First-principles data

We ran rev-vdW-DF2 on OOH/Ir(111) with 3.1 acac nm⁻² preadsorbed (1.61 nm² cell, acac: acetylacetonate) (remark: the layer rearranges into a lower form than its reference; an adsorbed state may be short-lived; the layer has a lower arrangement that the search missed; the search may have missed a lower arrangement of the layer) and found that its shortest bond from adsorbate O to surface Ir is 2.02 Å, its O-O bond length within the adsorbate is 1.51 Å and its O-H bond length within the adsorbate is 0.99 Å.